{"formula": "SiO2 (silicon(IV) oxide)", "sg": "I41/amd, #141", "case": "anatase-type starting geometry", "xc": "r2SCAN", "E − E(I41/amd) [meV per atom]": 177.2}